Calculated properties

wurtzite AlN (P6_3mc), complex formed by hafnium substituting for aluminum and a nitrogen interstitial, most stable configuration of each charge state by DFT-r2SCAN (remark: not checked against measurements) -> (+1/0) CTL above the VBM 1.30 eV, pressure dependence of the (+1/0) level above E_V, d(E_T − E_V)/dP -4 meV/GPa, d(E_C − E_T)/dp, +1/0 level 46 meV/GPa
OH on Se's site in free-standing monolayer SnSe (puckered) by dielectric-dependent range-separated hybrid r2SCAN (remark: one charge is never the lowest in HSE06 (negative U); such values missed their lab check) -> (+1/0) CTL above the VBM 1.40 eV, (+1/0) CTL below the CBM 0.79 eV, ε(+1/0) − E_vac -3.68 eV, (0/-1) CTL above the VBM 1.32 eV, (0/-1) CTL below the CBM 0.87 eV, ε(0/-1) − E_vac -3.76 eV